Calculated properties

half-Heusler NbFeBi
functional: LDA
energy of formation: -0.11 eV per atom

triclinic Mg1 S1 Se1 Zn1 (space group P1), in the unit cell of MgCdSeS
functional: HSE06
mean distance to the nearest neighbour: 2.477 Å
mean distance from the Zn site to its 4 nearest neighbours: 2.541 Å

trigonal Al1 In1 N2 (space group P3m1), uniaxial [11̄00] strain of +1.6%, laterally clamped
functional: PBEsol
energy relative to the unstrained cell: 2.633 meV/atom
uniaxial stress, positive in tension: 4.128 GPa

InGa5Sb6 (space group R3), +2% biaxial strain in the (0001) plane
functional: r²SCAN
calculated band gap: 0.00 eV